Y5Ru4Ga (P4/mmm, tetragonal) | GGA-PBEsol | V/N 20 Å^3/atom
Cu2PS4 (I-42m, tetragonal) | MACE-MPA-0 (machine-learned potential) | V/N 20 Å^3/atom